First-principles data

Cs2KMoBr6 in No. 225, on the lattice of Cs2KMoCl6; PBEsol; lowest q = 0 optical phonon frequency ν_opt (minus sign if imaginary) -26.04 cm⁻¹
ordered Ga0.5Al0.5As0.75Sb0.25 in No. 5, -2% biaxial strain in the (001) plane; optB86b-vdW; average volume per atom 24.1 A^3/atom